DFT results

Na₂LiSn (F-43m, no. 216), element: Na by PBEsol -> binding energy of the loosest Na atom 0.75 eV, voltage for the loosest Na atom 0.75 V, volume that the loosest Na atom takes up 14.3 Å³, change of the cell's net moment with one Na atom removed 0.00 μB